LaAs3 (C2/m) | DFT (r2SCAN) (remark: metallic, and in good metals electrons carry most of the heat) | B/G: 2.01 | longitudinal sound velocity: 4.23 km/s | transverse sound velocity: 2.31 km/s | average elastic wave velocity vm: 2.58 km/s | Debye temperature: 267 K | glass limit of κ_lat: 0.60 W/m·K
Sr2AuN (Cmcm) | DFT (r2SCAN) | absorption cross section per unit volume of a small sphere in water from 400 to 700 nm: 17 μm²/μm³ | absorption cross section per unit volume of a small sphere in water from 700 to 1350 nm: 4.0 μm²/μm³
Y8CuAg2 (C2/m) | DFT (r2SCAN) | elastic constant C11: 78.7 GPa | elastic constant C12: 33.7 GPa | elastic constant C13: 40.3 GPa | elastic constant C22: 88.7 GPa | elastic constant C23: 35.8 GPa | elastic constant C33: 79.4 GPa
Hf5Fe4Ru (P4/mmm) | DFT (r2SCAN) | bulk resistivity times mean free path along the axis where the product is largest: 48.0 ×10⁻¹⁶ Ω m²
ZrPtAuZn (F-43m) | DFT (r2SCAN) | interband imaginary permittivity ε″ at 3 eV: 9.9 | interband imaginary permittivity ε″ at 5 eV: 9.9
Sr5InAl8 (R-3m) | DFT (r2SCAN) | Fermi-level DOS projected onto Sr 4d orbitals (per eV per Sr atom): 0.50 | Fermi-level DOS projected onto In 5s orbitals (per eV per In atom): 0.042 | Fermi-level DOS projected onto In 5p orbitals (per eV per In atom): 0.31 | Fermi-level DOS projected onto Al 3p orbitals (per eV per Al atom): 0.40
BaSrPt2Sn4 (Amm2), 119Sn Mössbauer spectrum | DFT (r2SCAN) | site-averaged isomer shift δIS (CaSnO3 or SnO2 reference): 2.06 mm/s
Li4GaRuO6 (C2) | r²SCAN shifted to the HSE06 gap | refractive index along c* at a wavelength of 589 nm: 2.18 | index of refraction at 20° to the b-axis for a wavelength of 589 nm: 2.33 | RI at 589 nm (vibration direction 20° from a): 2.42
TaV2Al (P4/mmm) | DFT (r2SCAN) | net magnetic moment μ: 0.00 Bohr magnetons per atom
BaHfS3 (Pnma) | DFT (r2SCAN) | Ba 5p orbital occupancy per atom: 6.0 | barycentre of the filled part of the Ba 5p band referenced to the valence band edge Ev: -11.91 eV | Hf 5d orbital occupancy per atom: 2.7 | S 3p orbital occupancy per atom: 4.9 | barycentre of the filled part of the S 3p band referenced to the valence band edge Ev: -1.93 eV
LaAuZnIn (F-43m) | DFT (r2SCAN) | ⟨q_Bader⟩(La): 1.46 e | ⟨q_Bader⟩(Au): -1.14 e | ⟨q_Bader⟩(Zn): -0.35 e | ⟨q_Bader⟩(In): 0.03 e
V12CoSn3 (Pmmm) | DFT (r2SCAN) | DOS at EF: 1.02 per eV per atom
CaPt2In (P6_3/mmc) | DFT (r2SCAN) | interband imaginary permittivity ε″ at 3 eV: 8.1 | interband imaginary permittivity ε″ at 5 eV: 5.1
TlMgPO4·6H2O (Pmn21) | r²SCAN+rVV10 | in-plane effective electron mass m*e,∥: 0.92 m₀ | density of states effective mass for electrons: 1.1 m₀ | effective conduction band density of states (300 K): 2.8e+19 per cm³ | energy of the next conduction band above the lowest one: 0.60 eV | effective hole mass: 13 m₀ | in-plane hole effective mass: 9.5 m₀
ZrVMn (Imma) | DFT (r2SCAN) (remark: metallic, and in good metals electrons carry most of the heat) | B/G: 1.78 | longitudinal sound velocity: 5.27 km/s | transverse sound velocity: 2.98 km/s | average elastic wave velocity vm: 3.32 km/s | Debye temperature: 387 K | glass limit of κ_lat: 0.96 W/m·K
ZrMnGe2 (P4/nmm) | r²SCAN + spin-orbit coupling | magnetocrystalline anisotropy constant: 0.78 MJ/m³ | magneto-crystalline anisotropy energy E_MCA: 0.34 meV per magnetic atom
K2Zn2CrSe4 (C2/m) | r²SCAN+rVV10 | calculated electronic band gap: 1.51 eV
perovskite RbYbF3 | DFT (r2SCAN) | plasma frequency: 1.47 eV | root-mean-square Fermi velocity: 1.45 ×10⁵ m/s | ρ0 × λ: 83.9 ×10⁻¹⁶ Ω m² | charge-current spin polarization Pj: 13 %
Rb2Hg2PtBr8 (C2/m) | r²SCAN+rVV10 | Rb 4p orbital occupancy per atom: 6.0 | barycentre of the filled part of the Rb 4p band referenced to the valence band edge Ev: -9.87 eV | Hg 5d orbital occupancy per atom: 9.9 | barycentre of the filled part of the Hg 5d band referenced to the valence band edge Ev: -6.48 eV | Pt 5d orbital occupancy per atom: 8.8 | barycentre of the filled part of the Pt 5d band referenced to the valence band edge Ev: -1.39 eV
LaMg5Cu2 (Immm) | DFT (r2SCAN) | G: 23.3 GPa | E-modulus: 60.7 GPa | negative ratio of transverse to axial strain: 0.30 | volumetric mass density: 3.70 g/cc | modulus of hydrostatic compression: 51.0 GPa | AU: 1.6
La10Sn4O3 (I4/mmm) | DFT (r2SCAN) | K0: 68 GPa
Pd2GeSi (Pmc2_1) | DFT (r2SCAN) | calculated electronic band gap: 0.00 eV
BaSrCdSb2 (Cmc2_1) | r²SCAN + spin-orbit coupling | band gap Eg including spin-orbit coupling (r2SCAN): 0.60 eV
Pt2PdGe (C2/m) | hybrid DFT (HSE06) | calculated band-gap energy (incl. SOC): 0.00 eV
LaPt4Au (F-43m) | DFT (r2SCAN) | La 5d orbital occupancy per atom: 2.3 | DOS-weighted average of E − EF over occupied La 5d states: -3.01 eV | La 4f orbital occupancy per atom: 0.2 | DOS-weighted average of E − EF over occupied La 4f states: -2.23 eV | Pt 5d orbital occupancy per atom: 8.9 | DOS-weighted average of E − EF over occupied Pt 5d states: -2.93 eV
BaPd2InGe (P4/nmm) | DFT (r2SCAN) | formation energy per atom: -0.70 eV atom⁻¹
Rb2CrCl2F4 (I4/mmm) | r²SCAN+U | hole effective mass in the ab plane: 4.9 m₀ | mh* along c: 16 m₀
Sr2MgAu2 (Immm) | DFT (r2SCAN) | CIE 1976 lightness: 83 | CIELAB red-green coordinate a*: 5 | CIELAB b*: 2 | C*ab: 5
Sc4MgRuGa2 (R-3m) | DFT (r2SCAN) | average volume per atom: 18.8 Å³ per atom
Ca2Cu2Ge3 (Cmcm) | DFT (r2SCAN) | bare conduction-electron plasma energy Ep: 3.73 eV | lowest bare plasma energy over all polarisations: 2.80 eV | lowest plasmon frequency: 1.42 eV | spectral width of the transmission window above the plasmon: 0.00 eV | solar absorptance at zero transmittance: 53 % | fraction of daylight transmitted by a 10-nm-thick film: 27 %
LaAg4Al (Cmmm) | DFT (r2SCAN) | DOS at EF: 0.44 per eV per atom
ScMg4 (I4/mmm) | DFT (r2SCAN) | Sc 3d orbital occupancy per atom: 2.1 | DOS-weighted average of E − EF over occupied Sc 3d states: -0.85 eV